{"compound": "Ac3SbN2", "space_group": "Cmcm", "method": "r²SCAN+SOC", "valence spin splitting [meV]": 0.00, "valence spin splitting coefficient α [eV Å]": 0.00, "conduction spin splitting [meV]": 0.00, "conduction spin splitting coefficient α [eV Å]": 0.00}
{"compound": "YFe5Al7", "space_group": "Imm2", "method": "DFT-r2SCAN", "states at the Fermi level [per eV per atom]": 0.39}
{"compound": "TlAg2AlSe4", "space_group": "I-4", "method": "r²SCAN+rVV10", "energy of formation [eV per atom]": -0.46}
{"compound": "C₂H₆N₄S₂", "space_group": "C2/c", "method": "r²SCAN+rVV10", "mean electron mass [electron masses]": 3.90}